First-principles data

Crystal; Space group; Theory; Remark; Theoretical least direct gap [eV]
K2SmBiSe4; P2/m; HSE06; 4f levels left out; 2.56